1. Gd2CuO4 (space group Cmce): r²SCAN magnetic moment per atom 0.0 μB/atom
2. monoclinic Ni(VO)2(PO4)2 (space group P21/c): r2SCAN+U magnetic moment per atom 0.0 μB/atom
3. tetragonal BaLaGa (space group P4/nmm): r2SCAN+rVV10 magnetic moment per atom 0.0 μB/atom
4. Cu3Co(PO4)4 (space group Pm): r²SCAN magnetic moment per atom 0.0 μB/atom
5. Ba6IrO2 (space group C2/c): r2SCAN+rVV10 magnetic moment per atom 0.1 μB/atom
6. monoclinic Mn2VSbO6 (space group P21/c): r2SCAN+U magnetic moment per atom 0.0 μB/atom
7. trigonal Ti2WO6 (space group P-31m): r²SCAN magnetic moment per atom 0.2 μB/atom
8. CrIrTe4 (space group C2/m): r2SCAN+rVV10 magnetic moment per atom 0.0 μB/atom